Simulation summary

compound, space group, system, method, result
KMn2As2, I4/mmm, "Cu_Mn center, site fraction 1/10", DFT (r2SCAN), density of states within about 0.4 eV of the Fermi energy 0.463 states/eV per atom; spin polarization near E_F 8.14 %; total spin magnetic moment of the cell 2.375 μB; largest on-site spin moment 3.654 μB
La3Al11, C2/m, "Ge_Al center (12-fold site), site fraction 1/22", DFT (r2SCAN), density of states within about 0.4 eV of the Fermi energy 0.371 states/eV per atom
Y3Pd4, R-3, -, DFT (PBEsol), density of states within about 0.4 eV of the Fermi energy 0.518 states/eV per atom
SrPdPt, Imma, -, DFT (PBEsol), density of states within about 0.4 eV of the Fermi energy 0.520 states/eV per atom; energy relative to the composition-weighted average of SrPt2 and SrPd2 in their Fd-3m forms -6.005 meV/atom
ZrTi2N3, I4/mmm, "Nb_Ti center, site fraction 1/10", DFT (PBE), density of states within about 0.4 eV of the Fermi energy 0.415 states/eV per atom
Ti2HfCN2, P3m1, "V_Ti^0 center (next to 6 N), +2.4% biaxial strain in the (0001) plane, 24-atom supercell", DFT (PBEsol), density of states within about 0.4 eV of the Fermi energy 0.230 states/eV per atom
NbSnS4, P3m1, "S_i^0 center, supercell of 24 atoms", r²SCAN+D3(BJ), density of states within about 0.4 eV of the Fermi energy 0.249 states/eV per atom
ScTaMo4, F-43m, "W_Mo center, 25% W doping", DFT (r2SCAN), density of states within about 0.4 eV of the Fermi energy 0.481 states/eV per atom
TaSiC2, P3m1, "Ta_i^0 center, supercell of 36 atoms", vdW-DF-cx, density of states within about 0.4 eV of the Fermi energy 0.331 states/eV per atom
SnPbGe2, Pm, -, DFT (PBEsol), density of states within about 0.4 eV of the Fermi energy 0.228 states/eV per atom; highest Γ-point phonon frequency of the simulation cell 242.7 1/cm
rhombohedral B13C2, -, -, DFT (r2SCAN), density of states within about 0.4 eV of the Fermi energy 0.196 states/eV per atom
WMoN, I41md, -, DFT (LDA), density of states within about 0.4 eV of the Fermi energy 0.601 states/eV per atom